Calculated properties

HSE06 gives substitutional Re on the Ga site in β-gallium(III) oxide (C2/m, no. 12) (charge +2, spin 1, on the Ga site with 6 O at a mean 2.00 Å, about C1 symmetry, nucleus: Ga with 6 O at 1.90 to 2.12 Å, 3.13 Å from the atom with the most spin) a quadrupole coupling eQVzz/h of ⁶⁹Ga of 17.5 MHz, a field-gradient asymmetry η of 0.66, a net spin on the atom (in its Voronoi cell) of 0.013 electrons, a net s spin on the atom (in its PAW sphere) of 0.007 electrons, a net p spin on the atom (in its PAW sphere) of 0.006 electrons and a net d spin on the atom (in its PAW sphere) of 0.002 electrons.